DFT-PBEsol predicts that the (110) cubic Co2ScTi surface [#225] (6.4 Å thick film) has a calculated bandgap of 0.00 eV.

DFT-r2SCAN predicts that the (100) surface of WPtNi [I4mm] (6.8 Å film) has a calculated bandgap of 0.00 eV.

HISS gives trigonal AgAl3Cu4 [#156] a calculated bandgap of 0.00 eV.

DFT-PBEsol gives ScBiTe [P4/nmm] a calculated bandgap of 0.00 eV.

DFT (LDA) gives an atomically thin sheet of rhombohedral Se2Te [#166] (2 layers thick) a calculated bandgap of 0.24 eV.

HSE12 gives the (11-20) trigonal Cu2Ga2ScY surface [#164] (4.2 Å thick film) a calculated bandgap of 0.00 eV.

DFT-HSE06 gives the (100) orthorhombic F7RbTl2 surface [#65] (10.3 Å thick film) a calculated bandgap of 3.89 eV.

PBEsol+SOC gives the (110) cubic AsMnRu2 surface [#225] (4.2 Å thick film) a calculated bandgap of 0.00 eV.